Simulation summary

tetragonal (P42/nmc) ZrO2 with Al on 6.25% of the cation sites, Y on 6.25% of the cation sites and compensating vacancies on 3.12% of the O sites, stress-free, one quasi-random Zr28Al2Y2O62 cell | LDA (remark: the same calculation in r2SCAN+rVV10 missed its lab check) | mean static k value at fixed strain 31.9 | lowest eigenvalue of the clamped static dielectric tensor 28.6 | ε2^S (static, ε1^S ≤ ε2^S ≤ ε3^S, principal values) 31.0 | highest principal static relative permittivity at constant strain 36.0
otherwise clean Si(001)-2×1, reaction SnH2* → SnH* + H* (decomposition of an adsorbed fragment; the group's H moves to a surface Si atom that is bonded to its site) bridging neighbouring atoms of two dimers in one row (Si and Si), 2.36 nm² cell | RPBE//r2SCAN+rVV10 (remark: r2SCAN+rVV10 missed its lab check on barriers; a state with two lone dangling bonds may have a lower, spin-polarized form) | energy barrier 0.37 eV | ΔE‡_rev 0.99 eV
tetragonal BaTiO3 in P4mm, Y on Ti's site | HSE06 (remark: the perfect host is probably unstable at 0 K) | shortest Y–O bond length, q = 0 2.17 Å | Y off-site displacement, q = 0 0.09 Å | shortest Y–O bond length, q = -1 2.17 Å | Y off-site displacement, q = -1 0.09 Å
In-Ga-Zn oxide (amorphous, 1:3:6 metal atomic ratio), O atom (bonded to 1 In and 3 Zn; 3.22 Å from the defect) at an O vacancy holding one H (charge -1; as H on metal; the missing O was bonded to 1 In, 1 Ga and 1 Zn; nearest metals Ga at 2.1 Å, Zn at 2.3 Å, Zn at 3.1 Å, In at 3.4 Å and Zn at 3.5 Å) | HSE06 on r2SCAN geometries (remark: such values missed their lab check; a learned potential made the glass; it may ionize in a larger cell; metals trap two of the electrons, and in HSE06 such forms are almost never as stable as charge +1) | ¹⁷O quadrupole coupling constant (C_Q) 2.65 MHz
wurtzite ZnO with Se on 4.17% of the anion sites, stress-free, Zn48O46Se2 cell, single domain | PBEsol (remark: not checked against measurements) | stiffness coefficient C11 194 GPa | stiffness coefficient C12 117 GPa | stiffness coefficient C13 104 GPa | stiffness coefficient C33 212 GPa | stiffness coefficient C44 35 GPa
aqueous cleavage of the Sn-O bond of Sn(OH)3-OZn(OH)(H2O)2 (a cluster model of an oxide of In, Ga, Zn or Sn, such as IGZO or ITO) by HCl, microsolvated by 3 additional waters, etchant at 1 mol L⁻¹ with its components already associated, alternative to the lowest-energy path found, new group first adds to the metal | PBE0-D3(BJ)/SMD//B3LYP-D4 (remark: this method missed its lab check; the metal has fewer neighbors than in many solids, so may react far more easily than its film; the metal may hold too few waters; ωB97M-V's barriers on metals are below measured ones; forms with a further bridge, which can be much lower, were left out) | Gibbs free energy barrier at 25 °C (largest rise from the reactants or any preceding minimum) 50.5 kJ mol⁻¹
clean C54-TiSi2(001), reaction [C6H6N]* + MoO2Cl2 → Cl* + [C6H6N]MoO2Cl* at a full inhibitor layer of aniline (bound by aniline → C6H6N* + H*; 4.5 per nm²), cell footprint 1.57 nm², gas pressure set to 10 Pa | transition-state theory on r2SCAN+rVV10 (remark: not checked against measurements; from a constrained structure, not a true saddle; the slab has a lower form; the top may be a constrained point on the way into the layer; with estimated vibrations) | log10 of the net rate per site in s⁻¹ at 250 °C, for this reaction in the absence of competing ones -8.4 | log10 of the net rate per site in s⁻¹ at 400 °C, for this reaction in the absence of competing ones -6.7 | log10 of the net rate per site in s⁻¹ at 550 °C, for this reaction in the absence of competing ones -5.5
CaRhIn4 in Pmma, r2SCAN structure, axes b < c < a | LAK | average Fermi velocity 8.26 ×10⁵ m/s
bare Mo(110) versus dried amorphous SiO2, with strained, exposed Si and 1.4 free OH per nm², initial uptake of MoCl5 after the inhibitor (dimethylamino)trimethylsilane (100 Pa; a full layer wherever it stays), precursor pressure of 10 Pa | transition-state theory on optB88-vdW//r2SCAN+rVV10 (no better than guessing on published processes) (remark: r2SCAN+rVV10 missed its lab check on sticking probabilities; first steps on ideal surfaces, not a film's selectivity; one patch of a glass that a learned potential made; the limits are for a further step that takes 1 s or no time; the slab has a lower form; this approach missed its lab check on selectivity; uptake on Mo(110) may be too high) | lower limit of log10 of the uptake rate on Mo(110) over that on dried SiO2 (400 °C) 5.8 | lower limit of log10 of the uptake rate on Mo(110) over that on dried SiO2 (550 °C) 5.7 | upper limit of log10 of the uptake rate on Mo(110) over that on dried SiO2 (400 °C) 8.9 | upper limit of log10 of the uptake rate on Mo(110) over that on dried SiO2 (550 °C) 10.4
amorphous Ga2O3, O atom (bonded to 3 Ga; 2.96 Å from the defect) at interstitial H (charge -1; as H on metal; nearest metals Ga at 1.6 Å, Ga at 2.2 Å, Ga at 2.5 Å, Ga at 2.6 Å and Ga at 3.2 Å) | r²SCAN (remark: not checked against measurements; a learned potential made the glass; usually not the lowest form at this charge; includes a lasting rearrangement of the glass; without the cell's charged background, about 0.2 eV higher per unit of positive charge; with the core hole its sign may differ) | initial-state O 1s core-level binding energy shift relative to the O average in the defect-free film -0.56 eV | change in the atom's initial-state O 1s binding energy on introducing the defect -0.43 eV
silanol-terminated alpha-quartz SiO2(0001) (9.7 OH nm⁻², all geminal), ordered monolayer of the silanetriol C10H7F17O3Si (O-H* + R-Si(OH)3 → O-Si(OH)2R* + H2O, R = 1H,1H,2H,2H-perfluorodecyl), coverage 2.44 molecules nm⁻², 1 per surface cell | r2SCAN+rVV10 on rev-vdW-DF2 geometries (remark: this kind of calculation missed its lab check; such changes were mostly too negative; the silanes aren't cross-linked) | work function change upon coating (vacuum level shift, no band bending) 0.90 eV
hydroxyl-covered monoclinic HfO2(-111) with OH densities of 2.3 nm⁻² (terminal) and 2.3 nm⁻² (bridging), In atom (bonded to 3 C, and to O of the surface) of intact adsorbed InMe3, adsorbate coverage of 0.76 per nm² | r2SCAN ΔSCF on r2SCAN+rVV10 geometries (remark: its lab check passed, but had no case like this; its calibration, in a metal, may not carry over) | EB(In 3d5/2) (adsorbate-free surface E_vac = 0, calibrated to one experimental line) 449.43 eV
F–Co pair (neutral atoms, isolated), lowest-lying state found, unrestricted orbitals | scalar-relativistic r2SCAN | ⟨S²⟩(R = 0.4 Å) 2.09 | ⟨S²⟩(R = 0.45 Å) 2.08 | ⟨S²⟩(R = 0.5 Å) 2.07 | ⟨S²⟩(R = 0.6 Å) 2.04 | ⟨S²⟩(R = 0.7 Å) 2.02 | ⟨S²⟩(R = 0.8 Å) 2.01
the gas-phase dissociation Pd(allyl)(NH2)⁺ → Pd(NH2) + allyl⁺ | ωB97M-V//ωB97X-D3(BJ) (remark: not checked against measurements; unsure, as CCSD(T) disagrees) | D(0 K) 3.17 eV
HfF4(100), top Hf atom (originally bonded to 6 F) carrying 4 hfac (the surface has 4 F fewer), A = 1.52 nm² per surface cell | r2SCAN+rVV10 (remark: a state may be metastable; crowded by its periodic images) | net Bader charge on the Hf atom 2.81 e | total Bader charge of the ligands -2.78 e | outward relaxation of the Hf atom 4.38 Å | residual coordination number of the Hf atom to the surface 0.0
orthorhombic Mo3CoB3 in Cmcm, r2SCAN-optimized geometry with lattice parameters a < b < c | LAK | ballistic-limit conductance per cross-sectional area, current crossing the (001) plane 0.528 ×10¹⁵ S/m² | ballistic-limit conductance per cross-sectional area, current crossing the (100) plane 0.508 ×10¹⁵ S/m² | ballistic-limit conductance per cross-sectional area, current crossing the (010) plane 0.379 ×10¹⁵ S/m² | ballistic-limit conductance per cross-sectional area, current crossing the (110) plane 0.500 ×10¹⁵ S/m² | ballistic-limit conductance per cross-sectional area, current crossing the (101) plane 0.511 ×10¹⁵ S/m² | ballistic-limit conductance per cross-sectional area, current crossing the (011) plane 0.457 ×10¹⁵ S/m²
ZrO2 in P42/nmc, Cu on Zr's site, with the pure elements as reservoirs | rev-vdW-DF2 with HSE06 band edges (remark: not checked against measurements) | ΔHf (EF = E_VBM + Eg/2) 9.32 eV | stable charge state q at midgap EF -2 e
In-Ga-Zn oxide (amorphous, 10:1:1 metal atomic ratio), O atom (bonded to 3 In; to 4 In without the defect; 2.65 Å from the defect) at an O vacancy (charge +2; the missing O was bonded to 3 In; nearest metals In at 2.4 Å, In at 2.6 Å, In at 2.9 Å, In at 2.9 Å and Zn at 3.2 Å) | LAK on r2SCAN geometries (remark: such values missed their lab check; a learned potential made the glass) | ¹⁷O quadrupole coupling constant (C_Q) 4.77 MHz
Hf0.5Zr0.5O2:Ca (Pca2₁, 3.12% cation-site substitution, 1.56% of O sites vacant for charge balance), (111) thin film under -1% epitaxial strain, equal biaxial, one Zr16Hf15CaO63 SQS supercell, single-domain, Cartesian 1 along the longest lattice vector of the polar cell, 3 along +P with fluorite as the zero of polarization | r2SCAN+rVV10 | clamped-ion contribution to the piezoelectric constant e33 0.60 C/m² | internal-strain part of the piezoelectric stress constant e33 -2.18 C/m² | clamped-ion elastic constant C33 440 GPa
InMe3/Ti(0001) adsorption system with no coadsorbates, molecularly adsorbed at 0.84 per nm² | r2SCAN+rVV10 (remark: partly dissociated, with a bond stretched by over 18%; may include a change of the slab's magnetic state; the slab's magnetism is unchecked; the slab's magnetism is probably much exaggerated; at best metastable, as a reacted form is lower in r2SCAN+rVV10) | shortest bond from adsorbate In to surface Ti 2.69 Å | shortest bond from adsorbate H to surface Ti 2.13 Å | shortest bond from adsorbate C to surface Ti 2.07 Å | largest change in d(In–C) from the free to the adsorbed molecule 0.473 Å | largest change in d(C–H) from the free to the adsorbed molecule 0.036 Å
Al-terminated CsCl-type NiAl(111) with one adsorbed Cl atom per cell, 128 Å² surface cell | PBEsol + Boltzmann transport (remark: the same calculation in r2SCAN missed its lab check on pure metals) | 1 - p (0 for a specular surface) 0.718 | surface-scattering contribution to the resistivity–thickness product per surface, thick-film limit 11.24 μΩ cm nm | non-specular (diffuse) scattering cross section per defect -6.0 Å² | Δ(ρt) relative to the clean surface, per defect per nm² -0.94 μΩ cm nm
unsupported (100) nanosheet comprising 6 cationic layers of orthorhombic Pca21-ZrO2, polar c axis, 1×2 surface cell (51 Å²), unpassivated, 1 Sr_Zr + 1 V_O per cell, Sr in the subsurface (second) cation layer | one-shot HSE06 on r2SCAN+rVV10 orbitals and geometries (remark: not checked against measurements; includes a move of the O vacancy to the surface; the k-mesh can miss a band edge) | ionisation potential of the dopant-side surface 8.15 eV | IP (far surface) 8.35 eV | electron affinity Eea of the film face nearer the dopant atoms 2.92 eV | electron affinity (E_vac − EC), far face 3.12 eV | computed bandgap (counting any surface states) 5.23 eV
tetragonal MoSi2 (molybdenum disilicide) in I4/mmm, C11b, uniaxial tension along [100] superimposed on a constant 8 GPa hydrostatic pressure, remaining stresses relaxed, stress and strain zeroed at the hydrostatic state | PBEsol | true tensile stress σ at ε = 1% 3.93 GPa | true tensile stress σ at ε = 2.5% 9.56 GPa | true tensile stress σ at ε = 5% 18.2 GPa | true tensile stress σ at ε = 7.5% 25.6 GPa | true tensile stress σ at ε = 10% 32.0 GPa | true tensile stress σ at ε = 12.5% 37.2 GPa
additional Ru atom in BPSG containing three B and two P atoms for every 14 Si atoms, +1 charge state, average over supercells | r²SCAN (remark: not checked against measurements; the glass is a bond-switching model) | Em (10 Å, from lowest-energy site) 1.43 eV